First-principles data

crystal & theory & calculated E_g (direct) [eV] \\
\hline
ilmenite NaBiO3 & HSE06@PBE & 2.826 \\